Task: estimate the RPBE+D3 result for a sheet of Bi2Sb2Se3Te3 [Cm] (1 layer) (remark: doubtful).
Answer: CBM depth below vacuum 4.56 eV

Task: estimate the DFT (PBE) result for the (11-20) face of rhombohedral InAlPSb [R3m] (slab thickness = 8.5 Å).
Answer: CBM depth below vacuum 3.93 eV

Task: estimate the PBE0@PBE result for the (100) surface of InGa2As3 [Imm2] (6.1 Å film).
Answer: CBM depth below vacuum 4.15 eV

Task: estimate the PBEsol+U result for the (001) face of pseudobrookite MgTi2O5 (slab thickness = 15.0 Å).
Answer: CBM depth below vacuum 3.06 eV

Task: estimate the HSE06@PBE result for the (001) face of rock salt PbTe [Fm-3m] (slab thickness = 12.9 Å).
Answer: CBM depth below vacuum 3.37 eV
Experimentally, PbTe (cubic, Fm-3m) has an electron affinity of 4.6 eV (298 K).

Task: estimate the DFT (PBEsol) result for the (010) surface of Nb2AsP [Pc] (14.3 Å film).
Answer: CBM depth below vacuum 4.06 eV

Q: What does DFT (PBE) give for the (100) face of monoclinic Cs2PdI2F4 [C2/m] (slab thickness = 17.7 Å)?
A: The CBM depth below vacuum is 4.59 eV.

Q: What does B3LYP give for the (010) surface of AlTaN2O [Cc] (6.1 Å film)?
A: The CBM depth below vacuum is 3.26 eV.

Task: estimate the HSE06@PBE result for the (10-10) surface of InAlS3 [P63/mmc] (6.8 Å film).
Answer: CBM depth below vacuum 4.47 eV

Task: estimate the HSE06@PBE result for the (100) face of tetragonal Ga2S2Te [I4_1md] (slab thickness = 14.5 Å).
Answer: CBM depth below vacuum 3.13 eV

Task: estimate the DFT (r2SCAN) result for the (11-20) face of trigonal In2GaPAs2 [P3m1] (slab thickness = 8.4 Å).
Answer: CBM depth below vacuum 3.95 eV

Q: What does DFT (PBEsol) give for the (110) face of alpha-CuInSe2 (slab thickness = 6.1 Å)?
A: The CBM depth below vacuum is 4.55 eV.
Measurements on CuInSe2 (I-42d) find an electron affinity of 4.58 eV.

Task: estimate the DFT (PBE) result for the (10-10) face of 4H-SiC (10.7 Å film with H-terminated surfaces).
Answer: CBM depth below vacuum 2.42 eV

Q: What does rev-vdW-DF2 give for a sheet of WMoS2Te2 [Cm] (1 layer)?
A: The CBM depth below vacuum is 3.94 eV.

Task: estimate the DFT (PBE) result for the (010) face of monoclinic SnSi2Ge3 [Cm] (4.0 Å film with H-terminated surfaces).
Answer: CBM depth below vacuum 2.67 eV

Task: estimate the DFT-LDA result for the (001) face of tetragonal Rb2CaH4 [I4/mmm] (slab thickness = 21.9 Å).
Answer: CBM depth below vacuum 1.38 eV